When monoclinic Ni<sub>3</sub>Bi<sub>4</sub> in C2/m, no. 12 (+1% (001) biaxial strain) is calculated with SevenNet-l3i5 (machine-learned potential), the strain-induced change in total energy is 1.111 meV/atom and the mean in-plane stress (negative in compression) is 0.834 GPa.
When tetragonal Rb<sub>2</sub>PdCl<sub>4</sub> in P4/mmm, no. 123 (+2.4% (001) biaxial strain, out-of-plane dimension fixed) is calculated with PBE, the strain-induced change in total energy is 1.428 meV/atom and the mean in-plane stress (negative in compression) is 0.561 GPa.
When 6H-ZnS in P6<sub>3</sub>mc, no. 186 (-3% uniaxial strain parallel to [0001]) is calculated with LDA, the strain-induced change in total energy is 7.167 meV/atom and the uniaxial normal stress (compression negative) is -4.030 GPa.
When rhombohedral Al<sub>3</sub>NO<sub>3</sub> in R-3m, no. 166 (+2% uniaxial strain parallel to [0001]) is calculated with PBE, the strain-induced change in total energy is 5.042 meV/atom and the uniaxial normal stress (compression negative) is 8.639 GPa.